DFT results

compound & symmetry & method & remark & energy of mixing from BaCaAu2Ag2 and SrCaAu2Ag2 in the P-3m1 structure [meV/atom] \\
\hline
BaSrCa$_{2}$Au$_{4}$Ag$_{4}$ & C2/m & vdW-DF-cx & doubtful: it includes the strain energy of another functional's geometry & 2.773 \\